Computed values

PbS, (001) film, about 15 Å thick, with Cd for the outermost Pb | r2SCAN | electron work function: 4.75 eV
Janus PtSSe, neutral Vac_S, 27-atom host supercell | GFN1-xTB (tight binding) | electronic density of states near the Fermi level (within about 0.4 eV): 0.391 states/eV per atom